{"compound": "ScGa3O3", "space_group": "No. 162", "method": "DFT (r2SCAN)", "total magnetic moment per atom [μB per atom]": 0.0}
{"compound": "Sn2SiO6", "space_group": "P21", "method": "r2SCAN+rVV10", "total magnetic moment per atom [μB per atom]": 0.0}
{"compound": "Ca3SiSe5", "space_group": "Pbcm", "method": "DFT (r2SCAN)", "calculated density [g/cm³]": 3.62, "decomposition energy ΔEd (compound minus competing phases) [meV/atom]": 41, "cohesive energy [eV/atom]": 4.30}
{"compound": "MnScThO5", "space_group": "No. 55", "method": "r2SCAN+U", "maximum local magnetic moment [μ_B]": 3.34, "μ0M [T]": 0.00, "energy gain of the FM state over the most stable alternative spin configuration [meV per magnetic atom]": -14}
{"compound": "BaTa3Zn5", "space_group": "Pmma", "method": "DFT (r2SCAN)", "ΔEf [eV/atom]": -0.1}
{"compound": "HfAl3Si", "space_group": "No. 129", "method": "DFT (r2SCAN)", "ΔEf [eV/atom]": -0.2}
{"compound": "CaMg2Ga2N4", "space_group": "No. 8", "method": "DFT (r2SCAN)", "average volume per atom [A^3/atom]": 12}
{"compound": "CrGa", "space_group": "No. 62", "method": "DFT (r2SCAN)", "ΔEf [eV/atom]": -0.1}
{"compound": "LaCo4Ru", "space_group": "Cmmm", "system": "(221) surface", "method": "DFT (r2SCAN)", "surface energy γ [J/m²]": 1.9}
{"compound": "CuMoS2", "space_group": "No. 2", "method": "r2SCAN+rVV10", "total magnetic moment per atom [μB per atom]": 0.0}
{"compound": "MgVSiO4", "space_group": "No. 74", "system": "(110) face", "method": "DFT (r2SCAN)", "valence band maximum below the vacuum level [eV]": 4.5}
{"compound": "FeInHf2O6", "space_group": "No. 29", "method": "r2SCAN+U", "computed Eg^dir [eV]": 0.81}
{"compound": "Y4V5Ni3", "space_group": "No. 166", "method": "DFT (r2SCAN)", "ΔEf [eV/atom]": 0.0}
{"compound": "Zn3GeO5", "space_group": "No. 4", "method": "DFT (r2SCAN)", "total magnetic moment per atom [μB per atom]": 0.0}
{"compound": "CrRh3O6", "space_group": "P21/c", "method": "hybrid DFT (HSE06)", "average volume per atom [A^3/atom]": 10}
{"compound": "L12 ScAl3", "space_group": "Pm-3m", "method": "DFT (PBEsol)", "calculated density [g/cm³]": 3.10, "decomposition energy ΔEd (compound minus competing phases) [meV/atom]": -100, "electronic density of states at the Fermi level N(EF) [per eV per atom]": 0.32, "lab value": "density 3.032 g/cm³ (X-ray density)"}
{"compound": "Al2CN", "space_group": "No. 166", "method": "DFT (r2SCAN)", "calculated density [g/cm³]": 3.23, "cohesive energy [eV/atom]": 5.45}
{"compound": "Cu2PtRuO5", "space_group": "No. 1", "method": "DFT (r2SCAN)", "average volume per atom [A^3/atom]": 12}
{"compound": "SnVO3F", "space_group": "No. 29", "method": "r2SCAN+rVV10", "remark": "the magnetic order is undecided", "maximum local magnetic moment [μ_B]": 1.48, "μ0M [T]": 0.34, "energy gain of the FM state over the most stable alternative spin configuration [meV per magnetic atom]": 0.0}
{"compound": "Ag3Mn(NO3)F6", "space_group": "No. 1", "system": "start: HSE06", "method": "G0W0 from HSE06", "G₀W₀(HSE06) fundamental gap [eV]": 5.06, "minimum spin-conserving direct band gap (HSE06+G0W0) [eV]": 5.07, "CBM exchange splitting (G0W0, HSE06 starting point) [eV]": 0.30, "valence band edge spin splitting (HSE06+G0W0) [eV]": 0.00}
{"compound": "Ga2HfO5", "space_group": "No. 194", "method": "DFT (r2SCAN)", "computed energy band gap [eV]": 2.8}
{"compound": "Al2NbVTe6", "space_group": "No. 156", "method": "r2SCAN+rVV10", "remark": "the magnetic order is undecided", "total magnetic moment per atom [μB per atom]": 0.2}
{"compound": "BiSi2O4", "space_group": "No. 17", "method": "r2SCAN+rVV10", "ΔEf [eV/atom]": -2.6}
{"compound": "Ni2W2O9", "space_group": "No. 36", "method": "r2SCAN+U", "bulk elastic modulus [GPa]": 34}